Simulation summary

1. Al1 As2 Ga3 N2 (Cm, monoclinic): PET-MAD-S 1.6 (machine-learned potential) lowest zone-centre optic mode frequency (negative when imaginary) 70.31 cm^-1
2. Ba1 Nb2 O6 Pb1 (Fm-3m, cubic), external pressure of 7.5 GPa: HSE06 lowest zone-centre optic mode frequency (negative when imaginary) 39.28 cm^-1
3. Au1 I4 Li2 Na1 (I-42m, tetragonal): PBEsol lowest zone-centre optic mode frequency (negative when imaginary) 18.48 cm^-1, mean clamped-ion dielectric constant 3.876, static refractive index n(0) averaged over directions 1.969, extraordinary minus ordinary refractive index 0.051
4. Al2 Cu1 Rh1 (P6_3mc, hexagonal): HSE06 lowest zone-centre optic mode frequency (negative when imaginary) 77.33 cm^-1
5. Ni1 Pt2 W1 (I4/mmm, tetragonal), fixed WRu2Ni cell: r2SCAN lowest zone-centre optic mode frequency (negative when imaginary) 136.6 cm^-1
6. Al1 B2 Ga1 P4 (Amm2, orthorhombic), biaxial ε∥ = -1%, (001) plane: vdW-DF2 lowest zone-centre optic mode frequency (negative when imaginary) 112.1 cm^-1
7. rock-salt BaTe (Fm-3m, cubic), biaxial ε∥ = +0.75%, (001) plane: r2SCAN lowest zone-centre optic mode frequency (negative when imaginary) 88.61 cm^-1, κl,avg (300 K) 7.623 W/mK, κL perpendicular to c at room temperature 7.334 W/mK, lattice thermal conductivity κL along c at room temperature 8.201 W/mK, κl,avg (300 K, no isotope scattering) 7.879 W/mK
8. Ga3 Ir2 Pd1 (P4/mmm, tetragonal): optB88-vdW lowest zone-centre optic mode frequency (negative when imaginary) 42.53 cm^-1
9. Br4 C6 O6 Ru2 (C2/m, monoclinic), external pressure of 0.5 GPa: rVV10 lowest zone-centre optic mode frequency (negative when imaginary) 31.26 cm^-1
10. Pd1 Sn2 (Fm-3m, cubic), +3% strain along [001], no Poisson relaxation: HSE06 lowest zone-centre optic mode frequency (negative when imaginary) 110.5 cm^-1
11. In3S2 (R-3m): r2SCAN lowest zone-centre optic mode frequency (negative when imaginary) 36.45 cm^-1
12. S2 V1 (P4_2/mnm, tetragonal): HSE06 lowest zone-centre optic mode frequency (negative when imaginary) 53.06 cm^-1
13. Pt6In2N (Fm-3m): PET-OMat-S (machine-learned potential) lowest zone-centre optic mode frequency (negative when imaginary) 18.73 cm^-1
14. Ge1 S4 Sr1 Zn1 (I-4, tetragonal): PBEsol lowest zone-centre optic mode frequency (negative when imaginary) 82.60 cm^-1, mean clamped-ion dielectric constant 5.670, static refractive index n(0) averaged over directions 2.381, extraordinary minus ordinary refractive index -0.092
15. Ag1 Mo2 Rh1 (Pmmm, orthorhombic), fixed Mo2RhNi cell: HSE06 lowest zone-centre optic mode frequency (negative when imaginary) 124.7 cm^-1
16. BeZnTe2 (P3m1), -1.5% biaxial strain in the (0001) plane: PBEsol lowest zone-centre optic mode frequency (negative when imaginary) 50.68 cm^-1, κl,avg (300 K) 21.15 W/mK, κL perpendicular to c at room temperature 22.94 W/mK, lattice thermal conductivity κL along c at room temperature 17.58 W/mK, κl,avg (300 K, no isotope scattering) 23.17 W/mK
17. ZrVSi (P4/nmm): LDA lowest zone-centre optic mode frequency (negative when imaginary) 149.5 cm^-1
18. Ba2 O6 Pt1 Zr1 (Fm-3m, cubic): LDA lowest zone-centre optic mode frequency (negative when imaginary) 121.1 cm^-1
19. InAl4Sb5 (I-4), on the lattice of GaAl4Sb5: r2SCAN lowest zone-centre optic mode frequency (negative when imaginary) 67.75 cm^-1, mean clamped-ion dielectric constant 10.62, static refractive index n(0) averaged over directions 3.259
20. Ag1 Cl3 Pb1 (Pm, monoclinic): PBEsol lowest zone-centre optic mode frequency (negative when imaginary) 28.90 cm^-1, mean clamped-ion dielectric constant 3.863, static refractive index n(0) averaged over directions 1.966
21. SrPtBi2 (Cmmm): HSE06 lowest zone-centre optic mode frequency (negative when imaginary) 58.93 cm^-1
22. ordered Mg0.75Zn0.25O (Pm, monoclinic): r2SCAN+D3(BJ)-ATM lowest zone-centre optic mode frequency (negative when imaginary) 121.2 cm^-1, mean clamped-ion dielectric constant 3.086, static refractive index n(0) averaged over directions 1.757
23. C1 Ga1 V2 (P6_3/mmc, hexagonal), +3.6% strain along [11-20], no Poisson relaxation: PET-OMat-S (machine-learned potential) lowest zone-centre optic mode frequency (negative when imaginary) 95.25 cm^-1
24. Al1 Zn3 (R-3m, rhombohedral): PBEsol (remark: doubtful: the cells may differ in a second way, such as a distortion that only some of them made, so their differences needn't come from the stated change) lowest zone-centre optic mode frequency (negative when imaginary) 107.2 cm^-1
25. lonsdaleite Si, biaxial ε∥ = -1%, (11-20) plane: HSE06 lowest zone-centre optic mode frequency (negative when imaginary) 101.5 cm^-1
26. Cd2 Se5 Sn2 Zn1 (R3m, rhombohedral): PBEsol lowest zone-centre optic mode frequency (negative when imaginary) -29.12 cm^-1
27. Ag1 Bi1 Cl6 Tl2 (Fm-3m, cubic): PET-OMAD-S (machine-learned potential) lowest zone-centre optic mode frequency (negative when imaginary) -68.64 cm^-1
28. alpha-SnO, uniaxial strain ε = -1% along [110]: r2SCAN+D3(BJ) lowest zone-centre optic mode frequency (negative when imaginary) 116.4 cm^-1
29. Au1 Co1 P1 Sr2 (P4/mmm, tetragonal): r2SCAN lowest zone-centre optic mode frequency (negative when imaginary) -45.91 cm^-1
30. As4 Hg1 In4 S1 (R3m, rhombohedral), fixed HgIn4P4S cell: r2SCAN lowest zone-centre optic mode frequency (negative when imaginary) 15.33 cm^-1
31. Al1 Ge1 Ni1 (F-43m, cubic), external pressure of 4 GPa: N12 lowest zone-centre optic mode frequency (negative when imaginary) 229.3 cm^-1
32. ε-NiIn (P6/mmm): PBEsol lowest zone-centre optic mode frequency (negative when imaginary) 73.11 cm^-1, e-ph resistivity at room temperature (I ∥ ab) 23.51 uOhm cm, c-axis electron-phonon resistivity at room temperature 3.434 uOhm cm, EPC constant λ 0.177, electron mean free path (EMFP) at room temperature 16.93 nm